formula & space group & system & theory & remark & result \\
\hline
BaPbO$_3$ (barium metaplumbate) & C2/m, No. 12 & - & r2SCAN & - & average distance from the Ba site to its 6 nearest neighbors 2.704 Å \\
LaCd3Al2 & P6/mmm & - & HSE06 & - & calculated VBM–CBM gap 0.0 eV \\
Ag2InO4 & I41/a & - & r2SCAN & - & a-axis lattice constant 5.778 Å; c lattice constant 10.05 Å; density ρ 7.808 g/cc; mean nearest-neighbour (NN) spacing 2.086 Å; average distance between In and its 8 nearest neighbours 2.334 Å \\
epsilon1-copper germanide & - & (010) in-plane biaxial strain of +1% & r2SCAN & without LO-TO splitting & maximum zone-center phonon frequency (no LO-TO splitting) 232 cm⁻¹ \\